Computed values

Task: estimate the r²SCAN result for Ag3AuSe2 in R32 (-1% uniaxial strain along [11-20]).
Answer: lattice parameter a 7.399 Å, c-axis length 8.523 Å, mass density 8.439 g/cm^3, average nearest-neighbor distance 2.640 Å, shortest bond length from Au to its first coordination sphere 2.477 Å and maximum first-shell Au–neighbour separation r_max 2.477 Å
Experiment gives unstrained Ag3AuSe2 (fischesserite, I4132) a density of 9.05 g/cm³ (calculated from X-ray cell).